DFT results

When Ag2CO3 (space group P63/mmc) is calculated with PBE+D3(BJ) (remark: doubtful), the hole effective mass (harmonic mean over directions) is 1.527 mₑ.
When NbCrN2 (space group No. 123) (uniaxial strain ∥ [100]: -1.5%) is calculated with PET-OMat-S (machine-learned potential), the cell volume per atom is 10.1 Å^3/atom.
When HfTi2Mo3N6 (space group No. 156) is calculated with MS2, the DOS near E_F (about ±0.4 eV) is 0.383 states/eV per atom.
We ran WC on ordered In0.25Ga0.75P0.25As0.75 (space group No. 25) (uniaxial strain ∥ [010]: +3%) (remark: doubtful: the gap is so narrow that the bands may be crossed or inverted) and found that its calculated bandgap is 0.03 eV.
We ran PBE+D3(BJ) on BiSbTe3 (space group No. 11) (+1% (001) biaxial strain) and found that its lattice parameter a is 7.558 Å, its unit-cell edge length b is 4.353 Å, its length of lattice vector c is 10.37 Å, its density ρ is 7.148 g/cm3, its average nearest-neighbour interatomic distance is 3.030 Å and its shortest bond length from Te to its first coordination sphere is 2.946 Å.
When SrCa2F6 (space group P-3m1) is calculated with PBE, the heat of formation is -4.11 eV atom⁻¹.
When Al2NP (space group No. 156) is calculated with LDA, the min. optical phonon freq. at Γ (imag. as negative) is 149.7 cm⁻¹.
We ran AM05 on ordered WSi1.5Ge0.5 (space group No. 38) (remark: doubtful) and found that its DOS near E_F (about ±0.2 eV) is 0.105 states/eV per atom.
When RuPt (space group No. 187) (-1.5% (11-20) biaxial strain) is calculated with PBEsol, the DOS near E_F (about ±0.2 eV) is 1.305 states/eV per atom, the mean Fermi speed is 3.693 10⁵ m/s, the strain energy E_s is 9.504 meV per atom and the mean in-plane normal stress in the tension-positive convention is -6.820 GPa.
We ran PBEsol on Sn3Bi2 (space group No. 224) (pressurized to 2 GPa) and found that its cell volume per atom is 35.7 Å^3/atom.
When InAlSe3 (space group R32) is calculated with PBE, the heat of formation is -0.60 eV atom⁻¹.
When Hf2ZrCN (space group No. 160) is calculated with r2SCAN, the lattice parameter a is 3.274 Å, the length of lattice vector c is 23.78 Å, the density ρ is 10.70 g/cm3, the average nearest-neighbour interatomic distance is 2.235 Å, the shortest bond length from C to its first coordination sphere is 2.218 Å and the longest C–X distance (X = first-shell neighbor) is 2.374 Å.
When CoCuGeSi (space group Pm) is calculated with MACE-MPA-0 (machine-learned potential) (remark: without LO-TO splitting), the highest Γ-point phonon frequency is 348 cm⁻¹.
We ran PBEsol on B27 titanium monosilicide (+3.6% biaxial strain in (001), no Poisson relaxation) (remark: doubtful) and found that its DOS near E_F (about ±0.2 eV) is 0.324 states/eV per atom.
We ran r2SCAN on KNiN3O9 (space group No. 188) and found that its magnetization M is 0.00 μB per atom.
When Mg14CuMnO16 (space group No. 123) (-2.4% biaxial strain in (001), no Poisson relaxation) is calculated with PBEsol (remark: doubtful), the magnetization M is 0.15 μB per atom.
We ran PBE on a 2D form of Mo3Se5S (biaxial in-plane strain ε = +0.75%) (remark: doubtful) and found that its IP is 5.56 eV.
We ran PBE on NiCuAl2 (space group No. 123) (+2% (001) biaxial strain) (remark: without LO-TO splitting) and found that its highest Γ-point phonon frequency is 358 cm⁻¹.
We ran PET-OMAD-S (machine-learned potential) on ordered Mg0.5Zn0.5O (space group No. 156) (uniaxial strain ∥ [1-100]: -1%) and found that its strain energy E_s is 0.424 meV per atom and its uniaxial normal stress (compression negative) is -1.129 GPa.
When a 2D form of GeBrI is calculated with PBE, the calculated bandgap is 2.29 eV.
When AuAlI4 (space group R-3m) (at 2 GPa) is calculated with r2SCAN+D3(BJ), the DOS near E_F (about ±0.2 eV) is 0.685 states/eV per atom.
When SnGe (space group P63mc) (-1.6% uniaxial strain along [11-20]) is calculated with PBE, the cell volume per atom is 29.7 Å^3/atom.
We ran r2SCAN on CoO (space group R-3m) and found that its DOS near E_F (about ±0.4 eV) is 0.675 states/eV per atom and its largest single-site spin moment (m_max) is 2.510 Bohr magnetons. In the lab, CoO (NaCl type) shows an ordered moment of 3.8 μB (for Co, low temperature, type 2 structure, moment 11.5 deg from [001], neutron diffraction).
When TiSi2O6 (space group C222) is calculated with PBEsol, the heat of formation is -2.92 eV atom⁻¹.